First-principles data

We ran ωB97X-D3(BJ) on the transition state of the gas-phase protolysis TaBr5 + HN(CH3)2 → Ta(N(CH3)2)Br4 + HBr (singlet path) and found that its H-Br distance (forming bond) is 1.93 Å and its H-Br Mayer bond order (forming bond) is 0.49.
We ran binary-encounter-Bethe (BEB) theory on Hartree-Fock orbitals with an ωB97M-V threshold on gaseous Hf(NiPr2)(OMe)3 (name: (diisopropylamido)trimethoxohafnium) (remark: not checked against measurements) and found that its peak total electron-impact ionization cross section is 34.6 Å² and its electron energy at the peak of the ionization cross section is 80 eV.
We ran r²SCAN on an O atom (bonded to 1 In, 1 Ga and 1 Zn; 2.73 Å from the defect) at an O vacancy with one H 2.2 Å away (charge -1; as H on metal; the missing O was bonded to 2 Ga and 1 Zn; the metals nearest to the vacant site are Ga at 1.6 Å, Zn at 1.7 Å, Ga at 2.7 Å, Zn at 3.1 Å and Zn at 3.2 Å) in a-InGaZnO (In:Ga:Zn = 1:1:2) (remark: not checked against measurements; a learned potential made the glass; metals trap two of the electrons, and in HSE06 such forms are almost never as stable as charge +1; includes a lasting rearrangement of the glass; without the cell's charged background, about 0.2 eV higher per unit of positive charge; with the core hole its sign may differ) and found that its initial-state O 1s binding-energy shift (relative to its element's mean in the defect-free film) is -0.24 eV and its initial-state O 1s binding-energy shift (relative to the same atom without the defect) is -0.15 eV.
We ran DFT-LDA on KTaO3 crystallized in a perovskite lattice ((110) film at +2% biaxial strain, space group Cmm2, pseudocubic axes a ≤ b) (remark: the same calculation in PBEsol on the r2SCAN+rVV10 structure missed its lab check) and found that its optical permittivity along a is 5.44, its optical permittivity along b is 5.44 and its optical permittivity along c is 5.15.
When a vacancy of Hf next to a vacancy of O in monoclinic HfO2 (P21/c) (on the O site with 3 Hf neighbours at a mean 2.08 Å, net spin 0 μB at charge 0 and 1 μB at charge -1, in a metastable form at charge 0) is calculated with DD-r2SCAN (remark: a lower electronic state was found; one charge is never the lowest (negative U); the carrier changes its orbital on the way; one vibration describes it poorly; such barriers missed their lab check, and real ones can be far lower), the Marcus capture barrier (electron capture at charge 0) is 0.06 eV.
When the reaction Al(hfac)Cl2* → Al(hfac)Cl* + Cl* on Al/Cu-terminated θ-CuAl2(101) (hfac: hexafluoroacetylacetonate) is calculated with harmonic transition-state theory on RPBE//rev-vdW-DF2 (remark: an earlier saddle may be higher), the log10 of the backward rate constant in s⁻¹ (300 °C, per site at unit coverages) is 6.8 and the log10 of the reaction probability per collision from the gas (300 °C) is -9.2.
When a gain peak (mostly the O-H stretch of OH bonded to Hf) in the infrared difference spectrum (after less before, reacting groups only, field normal to the surface, 20 cm-1 line width) of the step Hf-O-H* + Ti(OMe)4 → Hf-O-Ti(OMe)3* + MeOH (earlier: HfCl4 binds at O-H and loses Cl as HCl, then H2O replaces the grafted group's Cl with OH, releasing HCl (three times)) on (101)-oriented alpha-cristobalite SiO2 with 4.9 Q3 Si-OH surface sites per nm² (1.6 nm² per periodic cell) is calculated with r2SCAN+rVV10 (remark: such values missed their lab check in r2SCAN+rVV10; the product may have lower forms), the harmonic wavenumber is 3892 cm-1.
When an N dangling bond (backed by three Ga) with added F near the interface of Al2O3 on GaN(0001) (1.3 Å into the GaN from interface 2, the N face, (000-1), of GaN against Al2O3) is calculated with HSE (remark: one site in one model; a lower structure may be missing; the passivant doesn't stay bonded at the defect; the defect moves or rebonds away from this site; its depth differs with its charge; this method missed its lab check), the transition level above valence band of GaN (-1/-2) is 2.01 eV.
We ran LAK on r2SCAN geometries on a Zn atom (bonded to 4 O at 1.92 to 2.12 Å) in a-InGaZnO (In:Ga:Zn = 5:1:6) (defect-free, melt-quenched sample 6) (remark: such values missed their lab check; a learned potential made the glass) and found that its quadrupole coupling C_Q of ⁶⁷Zn is 41.0 MHz.
When a Mo atom (in C5MoO5; bonded to 5 C, and to 3 Co of the surface) of the adsorbed product of the step Mo(CO)6 → Mo(CO)5* + CO* on bare Co(0001) (coverage 1.19 per nm²) is calculated with RPBE ΔSCF on r2SCAN+rVV10 geometries (remark: not checked against measurements; the product may have lower forms; less sure for a transition metal in a compound), the core-level Mo 3d5/2 binding-energy shift (relative to Mo bonded to 6 C in gaseous hexacarbonylmolybdenum, after adding the adsorbate-free surface's work function) is -2.26 eV.
When As_W in free-standing monolayer 2H-WS2 is calculated with r2SCAN+rVV10 (remark: a lower bound, as the guest's own compounds aren't counted; not checked against measurements), the formation energy when neutral (W-rich, with As from solid As) is 5.63 eV and the formation energy when neutral (S-rich, with As from solid As) is 3.08 eV.
We ran HSE06-D3(BJ)//r2SCAN+rVV10 on the etch step (*N)(*O)2Si(NH2) + H2O(g) → (*N)(*O)Si(NH2)(OH) + *OH (H2O breaking the Si-O back bond) on Si2N2O (amorphous, surface groups per nm²: 1.7 NH2, 3.4 OH, 3.4 NH) (at the Si atom initially bonded to two O (1.63, 1.64 Å) and two N (1.71, 1.72 Å), 1.63 Å bond cleaved, 1.18 nm² surface cell) (remark: not checked against measurements; one patch of a glass that a learned potential made; one site of one small amorphous model; the surface is metastable, as it has a lower form) and found that its adsorption energy before reaction (negative if bound) is -0.87 eV and its reaction energy (from the separated reactants to the product, at the best site found) is -0.25 eV.
When an O atom (bonded to 3 Ga and 1 Zn; 2.43 Å from the defect) at an O vacancy holding one H (charge -1; as H on metal; the missing O was bonded to 2 In and 1 Zn; nearest metals In at 1.8 Å, In at 1.9 Å, Zn at 2.2 Å, Ga at 2.8 Å and Ga at 3.0 Å) in amorphous InGaZnO4 (a-InGaZnO4) is calculated with r²SCAN (remark: not checked against measurements; a learned potential made the glass; the structure isn't a minimum in HSE06; it may ionize in a larger cell; metals trap two of the electrons, and in HSE06 such forms are almost never as stable as charge +1; without the cell's charged background, about 0.2 eV higher per unit of positive charge; with the core hole its sign may differ), the initial-state O 1s binding-energy shift (relative to its element's mean in the defect-free film) is 0.26 eV and the initial-state O 1s binding-energy shift (relative to the same atom without the defect) is -0.35 eV.
We ran binary-encounter-Bethe (BEB) theory on Hartree-Fock orbitals with an ωB97M-V threshold on gaseous BeO (name: beryllium monoxide) (remark: this method missed its lab check) and found that its peak total electron-impact ionization cross section is 4.33 Å².
When an adsorbed Ti monomer on Ag(111) stretched biaxially by 1.5% is calculated with transition-state theory on r2SCAN+rVV10 (remark: not checked against measurements; only a scale, as the barrier is under 3 kT), the rate per path of hopping in the easiest direction (25 °C) is 6.2e+11 s⁻¹, the rate per path of hopping in the easiest direction (100 °C) is 7.7e+11 s⁻¹, the rate per path of hopping in the easiest direction (250 °C) is 9.7e+11 s⁻¹ and the rate per path of hopping in the easiest direction (400 °C) is 1.1e+12 s⁻¹.
When a Zn atom (bonded to 4 O; 3.76 Å from the defect) at interstitial H (charge -1; as H on metal; nearest metals In at 1.8 Å, In at 1.9 Å, Zn at 3.0 Å, In at 3.2 Å and Ga at 3.2 Å) in amorphous In-Ga-Zn oxide (In:Ga:Zn = 3:2:1) is calculated with r²SCAN (remark: such values missed their lab check; a learned potential made the glass; usually not the lowest form at this charge; includes a lasting rearrangement of the glass), the quadrupole coupling C_Q of ⁶⁷Zn is 43.4 MHz and the field-gradient asymmetry η is 0.49.
When an Y–Y defect pair (Y_Al–Y_Al) in α-alumina (#167) (charge +1, spin 1/2, about C1 symmetry, nucleus: Al with 6 O at 1.82 to 2.01 Å, 2.01 Å from the atom with the most spin) is calculated with PBEsol on HSE06 geometries, the quadrupole coupling eQVzz/h of ²⁷Al is 5.58 MHz and the net spin on the atom (in its Voronoi cell) is 0.002 electrons.
We ran optB88-vdW on rev-vdW-DF2 geometries on an ordered monolayer of the sulfonic acid C10H5F17O3S (R-SO3H → RSO3* + ½ H2, R = 1H,1H,2H,2H-perfluorodecyl) on bare RuAl(110) (2.28 molecules per nm², 2 per cell) (remark: this kind of calculation missed its lab check; r2SCAN+rVV10's magnetism here may be an artefact; such changes were mostly too negative; noisy by about 0.05 eV) and found that its change in work function on coating is -0.27 eV.
We ran harmonic transition-state theory on RPBE//rev-vdW-DF2 on the dissociation of adsorbed TaCl5 into adsorbed TaCl4 and adsorbed Cl on the Al-terminated (110) surface of Al3Ta precovered with 7.2 Cl per nm² (slab cell with a surface area of 1.4 nm²) (remark: the barrier may be far too high, as the path may not begin at the reactant's lowest pose; the surface itself rearranges; counts from the reactant's rearranged layer; may include a further rebuilding of the surface; DFT didn't follow the whole path; may be too fast, as any rise to the separated fragments isn't counted) and found that its log10 of the reaction probability per collision from the gas (300 °C, if the layer doesn't block it) is -27.8.
When the reaction Br* + H* → HBr (ligand's removal by adsorbed hydrogen; following HBr → Br* + H*) on clean (111) surface of Pt (in-plane supercell area 1.07 nm²) is calculated with r2SCAN+rVV10 (remark: its electronic state is in doubt; the saddle covers only part of the step; the saddle may be that of another motion), the Bader charge of the reacting Br atom at the transition state is -0.16 e and the Bader charge of the reacting H atom at the transition state is 0.02 e.
We ran r2SCAN on r2SCAN+rVV10 geometries on a C atom (bonded to 3 H and In; C-In 2.19 Å) of intact adsorbed InMe3 on β-Si3N4(10-10) surface with 4.5 NH2 and 4.5 NH groups per nm² (adsorption density 0.76 nm⁻²) and found that its Bader charge of C (ground state) is -0.42 e, its Bader charge of C (with the core hole, counting its charge) is -1.19 e and its adsorbate's gain of Bader electrons with the core hole (which overstates the charge transfer) is 0.09.
We ran LAK on r2SCAN geometries on an O atom (bonded to 1 In and 3 Ga; 2.59 Å from the defect) at interstitial H (charge -1; as H on metal; nearest metals Ga at 1.5 Å, Ga at 1.9 Å, Ga at 2.8 Å, In at 3.0 Å and Ga at 3.1 Å) in amorphous In-Ga oxide (In:Ga = 1:2) (remark: such values missed their lab check; a learned potential made the glass; usually not the lowest form at this charge) and found that its quadrupole coupling C_Q of ¹⁷O is 1.79 MHz.
We ran DD-r2SCAN on Sc on Si's site next to vanadium (V, which isn't a vacancy) on Si's site in 4H-SiC (P63mc) (on the quasi-cubic site of Si and the quasi-cubic site of Si, net spin 1 μB at charge +1 and 0 μB at charge 0, in a metastable form at charge 0) (remark: the carrier changes its orbital on the way; from an extrapolated curve; such barriers missed their lab check, and real ones can be far lower) and found that its classical capture barrier from the configuration-coordinate curves (hole capture at charge 0) is 0.01 eV.
When phosphorus trapped by the osmium vacancy in OsAl (#221) is calculated with PBEsol on rescaled r2SCAN geometries (remark: not checked against measurements), the log10 of the vacancies per host atom needed to trap half of the P (100 °C) is -68.1, the log10 of the vacancies per host atom needed to trap half of the P (400 °C) is -38.4 and the log10 of the vacancies per host atom needed to trap half of the P (800 °C) is -24.6.